DFT results

ωB97X-D3(BJ) run on gaseous SbCl3(thf)⁺, doublet, cation of: trichloro(tetrahydrofuran)antimony finished: Sb Hirshfeld charge = 0.65 e, least positive Hirshfeld charge at a single Cl center = -0.04 e, maximum Cl partial atomic charge (Hirshfeld) = -0.02 e, net Hirshfeld charge of the tetrahydrofuran ligand = 0.42 e, Sb Hirshfeld spin population = 0.40, lowest Hirshfeld spin population on a single Cl atom = 0.07